Calculations on the reactant complex of the gas-phase abstraction Al(CH3CH(CH3)O)(CH3)2 + F → Al(CH3CH(CH3)O)(CH2)(CH3) + HF (S = 1/2) with PBE0-D3(BJ)//ωB97X-D3(BJ) (remark: not checked against measurements) yield an enthalpy at 298 K with respect to the infinitely separated reactants of -340.7 kJ/mol.
Calculations on the Nb(CH₃O)₄(HCHO)···H₂O product complex formed by gas-phase abstraction from Nb(CH₃O)₅ by OH (S = 1/2) with ωB97M-V//ωB97X-D3(BJ) (remark: not checked against measurements) yield an enthalpy at 298 K with respect to the infinitely separated reactants of -148.7 kJ/mol.
Calculations on the reactant complex of the gas-phase abstraction Nb((CH3)3CN)(N(CH3)2)3 + OH → Nb((CH3)3CN)(CH3NCH2)(N(CH3)2)2 + H2O (S = 1/2) with r2SCAN-D4//ωB97X-D3(BJ) (remark: not checked against measurements) yield an enthalpy at 298 K with respect to the infinitely separated reactants of -223.2 kJ/mol.
Calculations on an intermediate of the gas-phase ligand exchange PtH(CH3)(cod) + AlH3 → PtH2(cod) + AlH2(CH3) (singlet, with both the old and the new bonds; cod: 1,5-cyclooctadiene) with ωB97M-V//ωB97X-D3(BJ) (remark: not checked against measurements) yield an enthalpy at 298 K with respect to the infinitely separated reactants of -98.1 kJ/mol.
With PW6B95-D3(BJ)//ωB97X-D3(BJ), we obtain for the product complex of the gas-phase abstraction Ni(tmeda)Cl2 + NH2 → Ni(CH3N(CH2)CH2CH2N(CH3)CH3)Cl2 + NH3 (doublet; tmeda: tetramethylethylenediamine) (remark: not checked against measurements; spin-contaminated) an enthalpy at 298 K with respect to the infinitely separated reactants of -158.7 kJ/mol.
Calculations on the entrance-channel complex of the gas-phase Al(CH₃)₂Cl + TiCl₄ → Al(CH₃)Cl₂ + Ti(CH₃)Cl₃ exchange reaction (spin singlet) with PW6B95-D3(BJ)//ωB97X-D3(BJ) (remark: not checked against measurements) yield an enthalpy at 298 K with respect to the infinitely separated reactants of -53.9 kJ/mol.
Calculations on the product complex of the gas-phase ligand exchange Ni(tmeda)Cl2 + Al(C2H5)3 → Ni(tmeda)(C2H5)Cl + Al(C2H5)2Cl (triplet; tmeda: tetramethylethylenediamine) with ωB97M-V//ωB97X-D3(BJ) (remark: not checked against measurements) yield an enthalpy at 298 K with respect to the infinitely separated reactants of -113.7 kJ/mol.
Calculations on the reactant complex of the gas-phase protolysis TaH2(CH3O)Cp2 + CH3OH → TaH(CH3O)2Cp2 + H2 (singlet) with ωB97M-V//ωB97X-D3(BJ) (remark: not checked against measurements) yield an enthalpy at 298 K with respect to the infinitely separated reactants of -46.6 kJ/mol.
Calculations on the reactant complex of the gas-phase ligand exchange Al(CH3)2Cl + SiH2I2 → Al(CH3)2I + SiH2ClI (singlet) with PBE0-D3(BJ)//ωB97X-D3(BJ) (remark: not checked against measurements) yield an enthalpy at 298 K with respect to the infinitely separated reactants of -35.6 kJ/mol.
Calculations on the reactant complex (RC) of the protolysis RuOF₄(g) + HCOOH(g) → RuO(HCOO)F₃(g) + HF(g) (spin singlet) with ωB97M-V//ωB97X-D3(BJ) (remark: not checked against measurements) yield an enthalpy at 298 K with respect to the infinitely separated reactants of -57.9 kJ/mol.
With PBE0-D3(BJ)//ωB97X-D3(BJ), we obtain for the reactant-side complex along the gas-phase abstraction path from WOF₄ + SiH₃ to WOF₃ + SiH₃F (S = 1/2) (remark: not checked against measurements; strong spin-orbit coupling is left out) an enthalpy at 298 K with respect to the infinitely separated reactants of -23.1 kJ/mol.
Calculations on an intermediate in the insertion channel leading to Sc(SiBrF₂)Br₂ in the gas-phase ScBr₃ + SiF₂ reaction (S = 0, new bonds formed and old bonds not yet broken) with PW6B95-D3(BJ)//ωB97X-D3(BJ) (remark: not checked against measurements) yield an enthalpy at 298 K with respect to the infinitely separated reactants of -103.5 kJ/mol.
Calculations on the reactant complex of the gas-phase ligand exchange HfH3I + AlH3 → HfH4 + AlH2I (singlet) with ωB97M-V//ωB97X-D3(BJ) (remark: not checked against measurements) yield an enthalpy at 298 K with respect to the infinitely separated reactants of -176.2 kJ/mol.
Calculations on the reactant complex of the gas-phase protolysis Ta(CH3)3Cl2 + HI → Ta(CH3)2Cl2I + CH4 (singlet) with PBE0-D3(BJ)//ωB97X-D3(BJ) (remark: not checked against measurements) yield an enthalpy at 298 K with respect to the infinitely separated reactants of -9.9 kJ/mol.
Calculations on the reactant complex (RC) of the protolysis VCl₄(g) + H₂O₂(g) → V(OOH)Cl₃(g) + HCl(g) (S = 1/2) with PBE0-D3(BJ)//ωB97X-D3(BJ) (remark: not checked against measurements) yield an enthalpy at 298 K with respect to the infinitely separated reactants of -32.5 kJ/mol.
Calculations on the product complex of the gas-phase protolysis Mo((CH3)3CN)2(N(CH3)2)2 + CH3OH → Mo((CH3)3CN)2(N(CH3)2)(CH3O) + HN(CH3)2 (spin singlet) with PBE0-D3(BJ)//ωB97X-D3(BJ) (remark: not checked against measurements) yield an enthalpy at 298 K with respect to the infinitely separated reactants of -57.5 kJ/mol.